compound & system & functional & remark & ¹⁷O quadrupolar coupling constant C_Q [MHz] & quadrupole asymmetry parameter η \\
\hline
reduced-density amorphous InGaZnO$_{4}$ (ρ = 5.53 g cm⁻³) & O atom (bonded to 2 In and 2 Ga at 1.87 to 2.59 Å), non-defective cell, melt-quench realization 4 & r2SCAN & such values missed their lab check; a learned potential made the glass & -2.38 & 0.85 \\